Calculated properties

Formula; Space group; Case; Theory; Result
TaSTe; R3m, #160; nanosheet, 2 monolayers; DFT (LDA); DOS near EF (about ±0.2 eV) 0.747 states/eV per atom
B2AsSb; R3m, #160; substitutional P on the As site, site fraction 1/16; HSE06@PBE; "calculated widest band gap in the vicinity of the Fermi level 1.264 eV; calculated energy gap between occupied and unoccupied states 1.264 eV"